Calculated properties

When ordered GaP0.75As0.25 in Amm2, No. 38 is calculated with PET-OMat-S (machine-learned potential), the lowest optical phonon at the zone centre (negative if imaginary) is 64.07 cm⁻¹.
We ran PBE+D3(BJ) on ordered HfS0.5Se1.5 in P3m1, No. 156 and found that its lattice constant a is 3.692 Å, its lattice constant c is 12.02 Å, its density is 7.329 g/cm³, its mean distance to the nearest neighbour is 2.626 Å, its shortest distance from Hf to its first shell of neighbours is 2.545 Å and its longest distance from Hf to its first shell of neighbours is 2.678 Å.
We ran GGA-PBEsol on Ni6PdFe in P4/mmm, No. 123 (+1.5% equibiaxial strain in (001)) and found that its mean in-plane stress, positive in tension is 3.553 GPa.
We ran r2SCAN meta-GGA on ordered WGe0.5Si1.5 in I4_1md, No. 109 (uniaxial strain ∥ [001]: -1%) (remark: doubtful) and found that its density of states within about 0.4 eV of the Fermi level is 0.112 states/eV per atom.
We ran MS2 on TaNb4CrN6 in P3m1 and found that its computed band gap is 0.00 eV.
When cristobalite-type BAsO4 (+1.5% biaxial (110) strain at constant perpendicular cell length) is calculated with GGA-PBE, the computed band gap is 4.53 eV.
We ran rev-vdW-DF2 on 3R graphite (C) and found that its lattice constant a is 2.466 Å, its lattice constant c is 9.944 Å, its density is 2.286 g/cm³ and its mean distance to the nearest neighbour is 1.424 Å. Measurements on it find a = 2.461, c = 10.061 Å (graphite β, rhombohedral, hexagonal axes). Measurements on C (lonsdaleite (hexagonal diamond), P63/mmc) find a density of 3.51 g/cm³ (calculated density).
We ran GGA-PBE on SnGaScO5 in P2/m, No. 10 and found that its computed smallest direct gap is 2.090 eV.
When VTaSe5 in I4mm, No. 107 (under an applied pressure of 1 GPa) is calculated with rev-vdW-DF2, the density of states within about 0.2 eV of the Fermi level is 0.675 states/eV per atom.
When PbCsBr2Cl in P4/mmm, No. 123 (+1% equibiaxial strain in (110)) is calculated with PET-MAD-S 1.6 (machine-learned potential), the volume is 40.5 Å³ per atom.
We ran PET-OMat-S (machine-learned potential) on ordered Ti0.75Hf1.25C in P3m1, No. 156 and found that its formation energy is -0.62 eV per atom.
When 4H-Ge in P6_3/mmc, No. 194 (+2.4% equibiaxial strain in (0001)) is calculated with GGA-PBE, the lowest optical phonon at the zone centre (negative if imaginary) is 45.08 cm⁻¹.